DFT results

At the DFT-PBEsol level, a free-standing 0.2 nm thick (0001) film of Co [P63/mmc] (1 atomic layer, 300 K, current along [1-100]) (remark: not checked against measurements) shows a ballistic conductance per unit width at E − EF = -0.2 eV of 7.39 G₀/nm, a ballistic conductance per unit width at E − EF = -0.1 eV of 7.67 G₀/nm, a ballistic conductance per unit width at E − EF = +0.1 eV of 8.05 G₀/nm and a ballistic conductance per unit width at E − EF = +0.2 eV of 8.13 G₀/nm.